[r²SCAN] KGe2N3 (space group Cmc21): energy of formation = -0.27 eV/atom
[r²SCAN] Hf3Se (space group I-4): energy of formation = -0.62 eV/atom